Simulation summary

RPBE on r²SCAN geometries gives beryllium diffusion by exchange with a vacancy in NiSi$_{2}$ (Fm$\bar{3}$m, no. 225) (substitutional on the Si site, paired with V_Si) (remark: the same calculation in r2SCAN missed its lab check; an upper bound) an activation energy of diffusion at a fixed vacancy concentration of 1.50 eV.
RPBE on r²SCAN geometries predicts that hafnium diffusion by exchange with a vacancy in PtAl$_{2}$ (Fm$\bar{3}$m, no. 225) (substitutional on the Al site, paired with V_Al) (remark: the same calculation in r2SCAN missed its lab check) has an activation energy of diffusion at a fixed vacancy concentration of 0.78 eV.
RPBE on r²SCAN geometries gives yttrium diffusion by exchange with a vacancy in Nb$_{4}$N$_{3}$ (I4/mmm, no. 139) (substitutional on the Nb site, paired with V_Nb) (remark: the same calculation in r2SCAN missed its lab check) an activation energy of diffusion at a fixed vacancy concentration of 3.52 eV.
optB86b-vdW on r²SCAN geometries gives ruthenium diffusion by exchange with a vacancy in HfC (Fm$\bar{3}$m, no. 225) (substitutional on the Hf site, paired with V_Hf) (remark: the same calculation in r2SCAN missed its lab check; a lower path may be missing) an activation energy of diffusion at a fixed vacancy concentration of 3.21 eV.
RPBE on r²SCAN geometries gives gallium diffusion by exchange with a vacancy in TiB$_{2}$ (P6/mmm, no. 191) (substitutional on the Ti site, paired with V_Ti) (remark: the same calculation in r2SCAN missed its lab check; may not be converged with the cell's size; an upper bound) an activation energy of diffusion at a fixed vacancy concentration of 4.75 eV.
RPBE on r²SCAN geometries predicts that hafnium diffusion by exchange with a vacancy in TiSi$_{2}$ (Cmcm, no. 63) (on the Ti site, paired with a V_Ti, axes a < c < b) (remark: the same calculation in r2SCAN missed its lab check) has an activation energy of diffusion at a fixed vacancy concentration of 5.09 eV.
RPBE on r²SCAN geometries gives Mo migration by the vacancy mechanism in ScAl (Pm-3m) (on Al's site, paired with a vacancy of Al) (remark: the same calculation in r2SCAN missed its lab check; the whole cell distorts, so it may depend on the cell's size; an upper bound) an activation energy of diffusion at a fixed vacancy concentration of 2.73 eV.
PBEsol on r²SCAN geometries gives lanthanum diffusion by exchange with a vacancy in TaN (P$\bar{6}$m2, no. 187) (substitutional on the Ta site, paired with V_Ta) (remark: the same calculation in r2SCAN missed its lab check; may not be converged with the cell's size; a structure wasn't relaxed in its final electronic state) an activation energy of diffusion at a fixed vacancy concentration of 2.44 eV.